Simulation summary

Compound	Case	Functional	Remark	W Bader charge (ground state) [e]	Bader charge on W in the core-hole state, including the charge of the hole [e]
bare W(110)	surface W atom (bonded to 10 W, and to C and Co of the adsorbate; level with the adsorbate-free surface's top heavy atom) beside the adsorbed product of the step CCTBA → CO* + C11H10Co2O5* (CCTBA dissociates at its Co-C bond), coverage 0.88 per nm²	r2SCAN on r2SCAN+rVV10 geometries	the product may have lower forms	0.33	-0.30